crystal; system; functional; remark; equilibrium trap charge state with E_F at E_v of a-In3GaZn2O8 [e]; defect charge state with the Fermi level at the conduction band edge of amorphous In3GaZn2O8 [e]
indium vacancy with incorporated hydrogen near the interface between amorphous HfO2 and the amorphous In3GaZn2O8 beneath it; 3.2 Å into the amorphous In3GaZn2O8 from interface 1; HISS; "one site in one model; shallow levels aren't counted; includes a wider rearrangement of the stack"; 2; -2
oxygen vacancy with incorporated nitrogen near the interface between amorphous Al2O3 and the amorphous In3GaZn2O8 beneath it; 2.6 Å into the amorphous In3GaZn2O8 from interface 1; r2SCAN; "one site in one model; shallow levels aren't counted; includes a wider rearrangement of the stack"; 3; -1